Computed values

Compound & Space group & System & Functional & Remark & Result \\
\hline
ordered AlSb$_{0.75}$As$_{0.25}$ & #215 & barium on the aluminum site, chemically ordered alloy & r²SCAN+rVV10 & - & unpaired electrons (charge +1) 0.0; unpaired electrons (charge 0) 1; unpaired electrons (charge -1) 0.0; local moment on the Ba atom (charge 0, in its PAW sphere) 0.02 μB \\
B-tantalum pentoxide & #15 & titanium on the tantalum site & r²SCAN & - & unpaired electrons (charge +1) 0.0 \\
disilicon dinitride oxide & #36 & bismuth on the silicon site & r²SCAN & - & unpaired electrons (charge -3) 0.0 \\
ordered Ga$_{0.75}$Al$_{0.25}$P & #215 & iridium on the gallium site, chemically ordered alloy & r²SCAN & the spin is unsure; a lower state may be missing & unpaired electrons (charge +1) 1; local moment on the Ir atom (charge +1, in its PAW sphere) 0.35 μB \\
hafnium silicate & #141 & nickel on the hafnium site & r²SCAN & - & unpaired electrons (charge +2) 0.0; unpaired electrons (charge -1) 3; unpaired electrons (charge -2) 2; unpaired electrons (charge -3) 1; local moment on the Ni atom (charge -1, in its PAW sphere) 2.00 μB; local moment on the Ni atom (charge -2, in its PAW sphere) 1.74 μB \\
Ga7AlAs8 & F-43m & interstitial Pt, an ordered alloy & r²SCAN & the spin is unsure; a lower state may be missing & unpaired electrons (charge +1) 1; unpaired electrons (charge 0) 0.0; local moment on the Pt atom (charge +1, in its PAW sphere) 0.15 μB \\
zinc-blende GaSb & F-43m & Pt on Ga's site & r²SCAN+rVV10 & the spin is unsure & unpaired electrons (charge 0) 1; unpaired electrons (charge -1) 0.0; unpaired electrons (charge -2) 1; local moment on the Pt atom (charge 0, in its PAW sphere) 0.25 μB; local moment on the Pt atom (charge -2, in its PAW sphere) 0.23 μB \\
zinc-blende ZnSe & F-43m & Bi on Se's site & r²SCAN & the spin is unsure & unpaired electrons (charge +1) 2; unpaired electrons (charge 0) 1; unpaired electrons (charge -1) 0.0; local moment on the Bi atom (charge +1, in its PAW sphere) 0.82 μB; local moment on the Bi atom (charge 0, in its PAW sphere) 0.39 μB \\
ordered Ga$_{0.125}$Al$_{0.875}$N & #8 & bromine on the nitrogen site, ordered alloy, site 4b, coordination 3 Al + 1 Ga, mean host bond length 1.90 Å & r²SCAN & a lower state may be missing & unpaired electrons (charge +2) 0.0; unpaired electrons (charge 0) 0.0 \\
Zn4SeS3 & P-43m & interstitial Fe, an ordered alloy & r²SCAN & a lower state may be missing & unpaired electrons (charge +3) 5; unpaired electrons (charge +2) 4; unpaired electrons (charge +1) 3; unpaired electrons (charge 0) 2; local moment on the Fe atom (charge +3, in its PAW sphere) 3.59 μB; local moment on the Fe atom (charge +2, in its PAW sphere) 3.30 μB \\
c-boron arsenide & - & lithium on the boron site & r²SCAN & - & unpaired electrons (charge 0) 0.0; unpaired electrons (charge -1) 1; unpaired electrons (charge -2) 0.0; local moment on the Li atom (charge -1, in its PAW sphere) 0.05 μB \\
rhombohedral lanthanum aluminate & - & rhodium on the lanthanum site & r²SCAN & the spin is unsure & unpaired electrons (charge +2) 2; unpaired electrons (charge 0) 0.0; unpaired electrons (charge -1) 1; unpaired electrons (charge -2) 2; unpaired electrons (charge -3) 1; local moment on the Rh atom (charge +2, in its PAW sphere) 0.76 μB \\